First-principles data

When monoclinic SrCaSnPbTe₄ (P2/m) is calculated with r2SCAN0 (remark: doubtful: it includes the strain energy of another functional's geometry), the alloy formation enthalpy from the P2/m parent compounds SrCaSn₂Te₄ and SrCaPb₂Te₄ is -2.137 meV per atom.